{"formula": "Ag2Au", "sg": "I4/mmm", "case": "ε_biax = +3% in the (001) plane, all other strains zero", "xc": "MACE-MPA-0 (machine-learned potential)", "remark": "without LO-TO splitting", "highest phonon wavenumber at q = 0 (without LO–TO splitting) [cm^-1]": 113}
{"formula": "SrSiO3", "sg": "P212121", "xc": "rigid-ion Morse (force field)", "remark": "without LO-TO splitting", "highest phonon wavenumber at q = 0 (without LO–TO splitting) [cm^-1]": 973}
{"formula": "SrHgIn2Ge", "sg": "I4mm", "case": "biaxial ε∥ = -2.4%, (110) plane", "xc": "DFT (PBEsol)", "remark": "without LO-TO splitting", "highest phonon wavenumber at q = 0 (without LO–TO splitting) [cm^-1]": 201}
{"formula": "Cd5S3SeTe", "sg": "R3m", "xc": "MACE-MPA-0 (machine-learned potential)", "remark": "without LO-TO splitting", "highest phonon wavenumber at q = 0 (without LO–TO splitting) [cm^-1]": 264}
{"formula": "Sn2PtS3Se3", "sg": "Cm", "xc": "r2SCAN+rVV10", "remark": "without LO-TO splitting", "highest phonon wavenumber at q = 0 (without LO–TO splitting) [cm^-1]": 329}
{"formula": "Mg2CdHg4S7", "sg": "R3m", "case": "biaxial ε∥ = +0.5%, (0001) plane", "xc": "r2SCAN meta-GGA", "remark": "without LO-TO splitting", "highest phonon wavenumber at q = 0 (without LO–TO splitting) [cm^-1]": 378}
{"formula": "InGaS2", "sg": "P21/m", "xc": "HSE06 hybrid DFT", "remark": "without LO-TO splitting", "highest phonon wavenumber at q = 0 (without LO–TO splitting) [cm^-1]": 431}
{"formula": "Cd2Zn2STe3", "sg": "Pmm2", "xc": "Stillinger-Weber (force field)", "remark": "without LO-TO splitting", "highest phonon wavenumber at q = 0 (without LO–TO splitting) [cm^-1]": 395}
{"formula": "CuAg2In", "sg": "I4/mmm", "xc": "HSE06 hybrid DFT", "remark": "without LO-TO splitting", "highest phonon wavenumber at q = 0 (without LO–TO splitting) [cm^-1]": 158}
{"formula": "As2Se3", "sg": "P-3m1", "xc": "DFT-LDA", "remark": "without LO-TO splitting", "highest phonon wavenumber at q = 0 (without LO–TO splitting) [cm^-1]": 256}
{"formula": "CaB2TiO6", "sg": "R-3c", "case": "same cell size and shape as CaB2HfO6", "xc": "HSE06 hybrid DFT", "remark": "without LO-TO splitting", "highest phonon wavenumber at q = 0 (without LO–TO splitting) [cm^-1]": 1201}
{"formula": "In5Sb3Te3", "sg": "Pmm2", "xc": "r2SCAN meta-GGA", "remark": "without LO-TO splitting", "highest phonon wavenumber at q = 0 (without LO–TO splitting) [cm^-1]": 186}
{"formula": "CrCuTe4", "sg": "P2/m", "case": "+3% biaxial strain in the (100) plane, other dimensions held", "xc": "DFT (PBEsol)", "remark": "without LO-TO splitting", "highest phonon wavenumber at q = 0 (without LO–TO splitting) [cm^-1]": 240}
{"formula": "TaCuGeSi", "sg": "P4/nmm", "xc": "DFT (PBEsol)", "remark": "without LO-TO splitting", "highest phonon wavenumber at q = 0 (without LO–TO splitting) [cm^-1]": 347}
{"formula": "LaYCu2O2Te2", "sg": "P4mm", "xc": "HSE06 hybrid DFT", "remark": "without LO-TO splitting", "highest phonon wavenumber at q = 0 (without LO–TO splitting) [cm^-1]": 445}
{"formula": "WNb2AlC2", "sg": "P3m1", "xc": "PET-OMat-S (machine-learned potential)", "remark": "without LO-TO splitting", "highest phonon wavenumber at q = 0 (without LO–TO splitting) [cm^-1]": 636}
{"formula": "TiCl4", "sg": "I-42m", "xc": "HSE06+D3", "remark": "without LO-TO splitting", "highest phonon wavenumber at q = 0 (without LO–TO splitting) [cm^-1]": 490}
{"formula": "Fe3Si", "sg": "Fm-3m", "xc": "HSE06 hybrid DFT", "remark": "doubtful; without LO-TO splitting", "highest phonon wavenumber at q = 0 (without LO–TO splitting) [cm^-1]": 343}
{"formula": "Li2SiSe3", "sg": "Imm2", "xc": "B3LYP", "remark": "without LO-TO splitting", "highest phonon wavenumber at q = 0 (without LO–TO splitting) [cm^-1]": 467}
{"formula": "ScGa2AlN4", "sg": "Cmmm", "case": "ε_biax = +3% in the (010) plane, all other strains zero", "xc": "r2SCAN meta-GGA", "remark": "without LO-TO splitting", "highest phonon wavenumber at q = 0 (without LO–TO splitting) [cm^-1]": 662}
{"formula": "InAlPAs", "sg": "P3m1", "xc": "PET-OMAD-S (machine-learned potential)", "remark": "without LO-TO splitting", "highest phonon wavenumber at q = 0 (without LO–TO splitting) [cm^-1]": 401}
{"formula": "MgAg2SiTe4", "sg": "I-42m", "case": "ε_biax = -3% in the (100) plane, all other strains zero", "xc": "SG4", "remark": "without LO-TO splitting", "highest phonon wavenumber at q = 0 (without LO–TO splitting) [cm^-1]": 370}
{"formula": "CsCl-type MnRh", "case": "ε_biax = +2.4% in the (110) plane, all other strains zero", "xc": "HSE06 hybrid DFT", "remark": "without LO-TO splitting", "highest phonon wavenumber at q = 0 (without LO–TO splitting) [cm^-1]": 207}
{"formula": "SrCa2Ga4", "sg": "Immm", "case": "biaxial ε∥ = +2.4%, (001) plane", "xc": "HSE06 hybrid DFT", "remark": "doubtful: differences from other cells or methods may come from unequal k-meshes, smearings or other settings; without LO-TO splitting", "highest phonon wavenumber at q = 0 (without LO–TO splitting) [cm^-1]": 199}